Calculated properties

## Pd3NiSi8 (#47)
MACE-MPA-0 (machine-learned potential) results
mean atomic volume: 15.7 Å³/atom